Simulation summary

When HfZr2NbN4 (Pmmm) is calculated with GGA-PBEsol, the θD^el is 621.7 K.